Relaxed structures from a DFT study of the reaction NH3 → NH2* + H* (dissociative adsorption) on bare rutile TiO2(110)

They can include metastable forms and reference structures, such as a clean host or a free molecule. Learned potentials proposed many of the starting structures, and made any amorphous part.

A slab (H15NO78Ti36), relaxed in r2SCAN+rVV10 with the first 54 atoms held:
130
Lattice="10.9719 0 0 3.3121 10.4601 0 0 0 25" pbc="T T F"
H 0.693 0.504 6
H 3.074 2.247 6
H 5.455 3.991 6
H 7.835 5.734 6
H 10.216 7.477 6
H 12.597 9.221 6
H 6.201 1.511 6.433
O 2.484 1.582 6.391
O 4.865 3.325 6.391
H 8.581 3.255 6.433
H 10.962 4.998 6.433
O 7.245 5.068 6.391
H 2.371 6.741 6.433
O 9.626 6.812 6.391
H 4.751 8.485 6.433
O 12.007 8.555 6.391
H 7.132 10.228 6.433
O 3.415 10.299 6.391
O 6.676 0.872 7.001
O 9.057 2.615 7.001
O 11.438 4.358 7.001
O 2.846 6.102 7.001
O 5.227 7.845 7.001
O 7.608 9.588 7.001
Ti 0 0 8.27
Ti 5.486 0 8.27
O 9.032 0.152 8.27
O 4.321 1.591 8.27
Ti 2.381 1.743 8.27
Ti 7.867 1.743 8.27
O 11.413 1.895 8.27
O 6.701 3.335 8.27
Ti 4.761 3.487 8.27
Ti 10.247 3.487 8.27
O 2.821 3.639 8.27
O 9.082 5.078 8.27
Ti 1.656 5.23 8.27
Ti 7.142 5.23 8.27
O 5.202 5.382 8.27
O 11.463 6.821 8.27
Ti 4.037 6.973 8.27
Ti 9.523 6.973 8.27
O 7.583 7.125 8.27
O 2.871 8.565 8.27
Ti 6.417 8.717 8.27
Ti 11.903 8.717 8.27
O 9.963 8.869 8.27
O 5.252 10.308 8.27
O 6.676 0.872 9.538
O 9.057 2.615 9.538
O 11.438 4.358 9.538
O 2.846 6.102 9.538
O 5.227 7.845 9.538
O 7.608 9.588 9.538
O 2.4 1.732 10.314
O 4.768 3.467 10.306
O 7.164 5.222 10.301
O 9.542 6.964 10.308
O 11.919 8.704 10.301
O 3.344 10.458 10.305
Ti 5.973 4.315 11.435
Ti 13.146 9.568 11.434
O 8.643 0.695 11.549
Ti 1.252 0.861 11.513
Ti 3.578 2.568 11.512
O 4.812 5.924 11.549
Ti 8.366 6.067 11.467
Ti 10.75 7.818 11.468
O 4.743 1.028 11.569
O 11.02 2.44 11.561
O 7.12 2.773 11.555
O 2.431 4.185 11.56
O 9.499 4.519 11.557
O 11.881 6.263 11.557
O 7.194 7.666 11.553
O 3.291 8.004 11.555
O 9.576 9.41 11.553
O 5.672 9.743 11.569
Ti 6.701 0.846 11.681
Ti 9.084 2.583 11.678
Ti 11.462 4.336 11.682
Ti 2.875 6.077 11.678
Ti 5.256 7.817 11.681
Ti 7.636 9.56 11.683
O 4.79 3.487 12.829
O 7.157 5.223 12.841
O 9.538 6.967 12.848
O 11.919 8.709 12.841
O 3.316 10.442 12.828
O 2.397 1.734 12.864
O 6.7 0.855 13.532
O 9.066 2.608 13.528
O 11.443 4.362 13.528
O 2.86 6.099 13.529
O 5.246 7.824 13.532
O 7.633 9.565 13.532
Ti 4.781 3.486 14.614
Ti 7.159 5.219 14.63
Ti 9.538 6.964 14.64
Ti 11.92 8.706 14.63
Ti 3.318 10.45 14.614
Ti 2.402 1.728 14.778
O 4.333 1.634 14.939
O 11.423 1.832 14.913
O 2.889 3.617 14.913
O 5.218 10.316 14.938
O 9.07 0.096 14.964
Ti 7.878 1.733 15.011
O 6.696 3.37 14.963
Ti 10.254 3.476 14.997
O 9.075 5.109 14.972
Ti 1.672 5.227 14.997
O 5.255 5.337 14.963
O 11.445 6.846 14.973
Ti 4.051 6.965 15.011
O 7.631 7.076 14.975
O 2.85 8.588 14.963
Ti 6.434 8.698 15.005
O 10.006 8.816 14.975
Ti 8.819 10.443 15.005
O 6.686 0.866 16.08
O 9.08 2.6 16.077
O 11.491 4.295 16.078
O 2.863 6.082 16.077
O 5.239 7.841 16.08
O 7.6 9.609 16.078
N 2.298 1.862 17.003
H 1.716 2.673 17.211
H 1.877 1.042 17.427
H 3.206 1.989 17.436

A slab (H15NO78Ti36), relaxed in r2SCAN+rVV10 with the first 54 atoms held:
130
Lattice="10.9719 0 0 3.3121 10.4601 0 0 0 25" pbc="T T F"
H 0.693 0.504 6
H 3.074 2.247 6
H 5.455 3.991 6
H 7.835 5.734 6
H 10.216 7.477 6
H 12.597 9.221 6
H 6.201 1.511 6.433
O 2.484 1.582 6.391
O 4.865 3.325 6.391
H 8.581 3.255 6.433
H 10.962 4.998 6.433
O 7.245 5.068 6.391
H 2.371 6.741 6.433
O 9.626 6.812 6.391
H 4.751 8.485 6.433
O 12.007 8.555 6.391
H 7.132 10.228 6.433
O 3.415 10.298 6.391
O 6.676 0.872 7.001
O 9.057 2.615 7.001
O 11.438 4.358 7.001
O 2.846 6.102 7.001
O 5.227 7.845 7.001
O 7.608 9.588 7.001
Ti 0 0 8.27
Ti 5.486 0 8.27
O 9.032 0.152 8.27
O 4.321 1.591 8.27
Ti 2.381 1.743 8.27
Ti 7.867 1.743 8.27
O 11.413 1.895 8.27
O 6.701 3.335 8.27
Ti 4.761 3.487 8.27
Ti 10.247 3.487 8.27
O 2.822 3.639 8.27
O 9.082 5.078 8.27
Ti 1.656 5.23 8.27
Ti 7.142 5.23 8.27
O 5.202 5.382 8.27
O 11.463 6.821 8.27
Ti 4.037 6.973 8.27
Ti 9.523 6.973 8.27
O 7.583 7.125 8.27
O 2.871 8.565 8.27
Ti 6.417 8.717 8.27
Ti 11.903 8.717 8.27
O 9.964 8.869 8.27
O 5.252 10.308 8.27
O 6.676 0.872 9.538
O 9.057 2.615 9.538
O 11.438 4.358 9.538
O 2.846 6.102 9.538
O 5.227 7.845 9.538
O 7.608 9.588 9.538
O 2.404 1.729 10.314
O 4.772 3.462 10.306
O 7.167 5.218 10.301
O 9.545 6.958 10.309
O 11.923 8.7 10.301
O 3.347 10.454 10.305
Ti 5.978 4.307 11.434
Ti 13.151 9.561 11.434
O 8.645 0.693 11.542
Ti 1.26 0.85 11.513
Ti 3.588 2.553 11.514
O 4.813 5.922 11.542
Ti 8.371 6.059 11.468
O 7.196 7.663 11.546
Ti 10.761 7.803 11.467
O 9.578 9.408 11.546
O 4.745 1.024 11.572
O 11.022 2.438 11.556
O 7.122 2.77 11.56
O 2.433 4.183 11.556
O 9.501 4.515 11.563
O 11.883 6.259 11.563
O 3.294 8.001 11.56
O 5.675 9.74 11.572
Ti 6.713 0.833 11.677
Ti 9.088 2.582 11.681
Ti 11.473 4.319 11.683
Ti 2.882 6.067 11.68
Ti 5.261 7.809 11.677
Ti 7.644 9.55 11.681
O 4.786 3.493 12.829
O 7.157 5.224 12.841
O 9.538 6.966 12.847
O 11.918 8.71 12.841
O 3.312 10.448 12.828
O 2.397 1.735 12.864
O 6.712 0.842 13.528
O 9.076 2.596 13.531
O 11.455 4.346 13.531
O 2.87 6.085 13.531
O 5.255 7.81 13.529
O 7.644 9.549 13.528
Ti 4.793 3.473 14.614
Ti 7.16 5.219 14.629
Ti 9.542 6.96 14.639
Ti 11.921 8.704 14.629
Ti 3.328 10.436 14.613
Ti 2.394 1.738 14.779
O 4.348 1.628 14.905
O 11.439 1.826 14.947
O 2.892 3.602 14.948
O 5.221 10.302 14.903
O 9.075 0.09 14.971
Ti 7.891 1.725 15.01
O 6.702 3.364 14.953
Ti 10.261 3.477 15.005
O 9.076 5.105 14.967
Ti 1.674 5.223 15.005
O 5.261 5.331 14.972
O 11.452 6.844 14.966
Ti 4.058 6.955 15.01
O 7.637 7.074 14.98
O 2.856 8.583 14.954
Ti 6.435 8.695 14.996
O 10.008 8.811 14.98
Ti 8.825 10.445 14.996
O 6.686 0.863 16.076
O 9.081 2.597 16.079
O 11.478 4.315 16.077
O 2.867 6.083 16.079
O 5.244 7.842 16.076
O 7.587 9.628 16.078
N 2.505 1.578 17.001
H 3.098 0.771 17.196
H 1.598 1.429 17.43
H 2.912 2.397 17.439

A slab (H15NO78Ti36), relaxed in r2SCAN+rVV10 with the first 54 atoms held:
130
Lattice="10.9719 0 0 3.3121 10.4601 0 0 0 25" pbc="T T F"
H 0.693 0.504 6
H 3.074 2.247 6
H 5.455 3.991 6
H 7.835 5.734 6
H 10.216 7.477 6
H 12.597 9.221 6
H 6.201 1.511 6.433
O 2.484 1.582 6.391
O 4.865 3.325 6.391
H 8.581 3.255 6.433
H 10.962 4.998 6.433
O 7.245 5.068 6.391
H 2.371 6.741 6.433
O 9.626 6.812 6.391
H 4.751 8.485 6.433
O 12.007 8.555 6.391
H 7.132 10.228 6.433
O 3.415 10.299 6.391
O 6.676 0.872 7.001
O 9.057 2.615 7.001
O 11.438 4.358 7.001
O 2.846 6.102 7.001
O 5.227 7.845 7.001
O 7.608 9.588 7.001
Ti 0 0 8.27
Ti 5.486 0 8.27
O 9.032 0.152 8.27
O 4.321 1.591 8.27
Ti 2.381 1.743 8.27
Ti 7.867 1.743 8.27
O 11.413 1.895 8.27
O 6.701 3.335 8.27
Ti 4.761 3.487 8.27
Ti 10.247 3.487 8.27
O 2.821 3.639 8.27
O 9.082 5.078 8.27
Ti 1.656 5.23 8.27
Ti 7.142 5.23 8.27
O 5.202 5.382 8.27
O 11.463 6.821 8.27
Ti 4.037 6.973 8.27
Ti 9.523 6.973 8.27
O 7.583 7.125 8.27
O 2.871 8.565 8.27
Ti 6.417 8.717 8.27
Ti 11.903 8.717 8.27
O 9.963 8.869 8.27
O 5.252 10.308 8.27
O 6.676 0.872 9.538
O 9.057 2.615 9.538
O 11.438 4.358 9.538
O 2.846 6.102 9.538
O 5.227 7.845 9.538
O 7.608 9.588 9.538
O 2.404 1.725 10.295
O 4.797 3.481 10.297
O 7.164 5.218 10.31
O 9.533 6.949 10.297
O 11.93 8.7 10.295
O 3.338 10.441 10.307
Ti 3.633 2.627 11.412
Ti 10.701 7.801 11.412
O 8.642 0.685 11.532
Ti 1.227 0.857 11.466
O 11.032 2.436 11.531
O 2.429 4.183 11.532
O 9.575 9.416 11.533
Ti 13.112 9.563 11.467
Ti 6.692 0.856 11.611
O 4.749 1.027 11.56
O 7.124 2.755 11.569
Ti 11.459 4.343 11.609
Ti 6.041 4.383 11.569
O 9.519 4.508 11.57
O 4.802 5.932 11.555
Ti 8.299 6.036 11.571
O 11.881 6.25 11.558
O 7.19 7.681 11.554
O 3.291 8 11.569
O 5.675 9.746 11.568
Ti 9.085 2.588 11.689
Ti 2.871 6.082 11.675
Ti 5.249 7.825 11.679
Ti 7.63 9.565 11.675
O 2.393 1.737 12.838
O 4.751 3.484 12.824
O 7.158 5.221 12.838
O 9.541 6.996 12.822
O 11.918 8.712 12.838
O 3.325 10.457 12.844
O 6.719 0.837 13.522
O 9.108 2.554 13.521
O 11.474 4.315 13.519
O 2.864 6.072 13.537
O 5.25 7.827 13.54
O 7.641 9.568 13.538
Ti 2.412 1.724 14.622
Ti 4.777 3.488 14.61
Ti 9.531 6.966 14.608
Ti 11.925 8.691 14.623
Ti 3.334 10.444 14.637
O 4.306 1.606 14.944
Ti 7.813 1.644 14.898
O 6.666 3.299 14.887
Ti 10.372 3.519 14.893
O 9.144 5.108 14.868
O 11.463 6.848 14.943
O 9.085 0.114 14.981
O 11.446 1.841 14.976
O 2.862 3.578 14.969
Ti 1.713 5.241 15.003
O 5.231 5.303 14.976
Ti 4.076 6.956 15.005
O 7.661 7.077 14.982
O 2.866 8.591 14.961
Ti 6.434 8.684 15.006
O 10.021 8.821 14.968
O 5.241 10.329 14.959
Ti 8.784 10.418 15.004
Ti 7.201 5.165 15.102
O 6.693 0.864 16.057
O 9.017 2.687 16.116
O 11.45 4.351 16.054
O 2.872 6.095 16.085
O 5.256 7.817 16.084
O 7.619 9.569 16.087
H 8.542 3.356 16.664
N 7.377 4.933 17.001
H 6.626 4.56 17.569
H 7.917 5.587 17.557

A slab (H15NO78Ti36), relaxed in r2SCAN+rVV10 with the first 54 atoms held:
130
Lattice="10.9719 0 0 3.3121 10.4601 0 0 0 25" pbc="T T F"
H 0.693 0.504 6
H 3.074 2.247 6
H 5.455 3.991 6
H 7.835 5.734 6
H 10.216 7.477 6
H 12.597 9.221 6
H 6.201 1.511 6.433
O 2.484 1.582 6.391
O 4.865 3.325 6.391
H 8.581 3.255 6.433
H 10.962 4.998 6.433
O 7.245 5.068 6.391
H 2.371 6.741 6.433
O 9.626 6.812 6.391
H 4.751 8.485 6.433
O 12.007 8.555 6.391
H 7.132 10.228 6.433
O 3.415 10.298 6.391
O 6.676 0.872 7.001
O 9.057 2.615 7.001
O 11.438 4.358 7.001
O 2.846 6.102 7.001
O 5.227 7.845 7.001
O 7.608 9.588 7.001
Ti 0 0 8.27
Ti 5.486 0 8.27
O 9.032 0.152 8.27
O 4.321 1.591 8.27
Ti 2.381 1.743 8.27
Ti 7.867 1.743 8.27
O 11.413 1.895 8.27
O 6.701 3.335 8.27
Ti 4.761 3.487 8.27
Ti 10.247 3.487 8.27
O 2.822 3.639 8.27
O 9.082 5.078 8.27
Ti 1.656 5.23 8.27
Ti 7.142 5.23 8.27
O 5.202 5.382 8.27
O 11.463 6.821 8.27
Ti 4.037 6.973 8.27
Ti 9.523 6.973 8.27
O 7.583 7.125 8.27
O 2.871 8.565 8.27
Ti 6.417 8.717 8.27
Ti 11.903 8.717 8.27
O 9.964 8.869 8.27
O 5.252 10.308 8.27
O 6.676 0.872 9.538
O 9.057 2.615 9.538
O 11.438 4.358 9.538
O 2.846 6.102 9.538
O 5.227 7.845 9.538
O 7.608 9.588 9.538
O 2.404 1.724 10.295
O 4.798 3.48 10.296
O 7.165 5.216 10.31
O 9.534 6.948 10.298
O 11.93 8.7 10.296
O 3.338 10.442 10.308
Ti 3.641 2.614 11.411
Ti 10.709 7.791 11.412
O 8.641 0.685 11.53
Ti 1.234 0.846 11.468
O 11.033 2.436 11.53
O 2.429 4.182 11.531
O 9.575 9.416 11.532
Ti 13.121 9.551 11.466
Ti 6.703 0.847 11.611
O 4.749 1.026 11.56
O 7.124 2.754 11.571
Ti 11.464 4.333 11.61
Ti 6.047 4.375 11.569
O 9.519 4.508 11.572
O 4.802 5.932 11.553
Ti 8.306 6.028 11.571
O 11.882 6.25 11.561
O 7.19 7.681 11.553
O 3.291 8 11.569
O 5.675 9.746 11.569
Ti 9.089 2.582 11.689
Ti 2.874 6.073 11.675
Ti 5.256 7.817 11.677
Ti 7.637 9.56 11.675
O 2.394 1.738 12.839
O 4.749 3.484 12.821
O 7.16 5.22 12.838
O 9.54 6.996 12.824
O 11.919 8.712 12.838
O 3.325 10.457 12.845
O 6.72 0.833 13.522
O 9.11 2.553 13.521
O 11.473 4.313 13.521
O 2.865 6.072 13.536
O 5.251 7.826 13.539
O 7.643 9.566 13.538
Ti 2.412 1.724 14.623
Ti 4.778 3.487 14.608
Ti 9.531 6.967 14.611
Ti 11.925 8.69 14.622
Ti 3.335 10.442 14.637
O 4.307 1.606 14.942
Ti 7.814 1.642 14.897
O 6.667 3.295 14.879
Ti 10.373 3.517 14.896
O 9.144 5.107 14.874
O 11.467 6.848 14.938
O 9.087 0.112 14.981
O 11.447 1.84 14.981
O 2.864 3.577 14.972
Ti 1.715 5.239 15.004
O 5.233 5.302 14.972
Ti 4.077 6.956 15.003
O 7.662 7.076 14.989
O 2.868 8.59 14.957
Ti 6.436 8.682 15.005
O 10.022 8.819 14.969
O 5.242 10.329 14.959
Ti 8.783 10.419 15.004
Ti 7.201 5.162 15.1
O 6.693 0.865 16.056
O 9.015 2.686 16.115
O 11.451 4.35 16.056
O 2.874 6.093 16.085
O 5.258 7.816 16.083
O 7.619 9.57 16.086
H 8.533 3.352 16.663
N 7.352 4.91 16.999
H 6.586 4.516 17.534
H 7.86 5.565 17.583
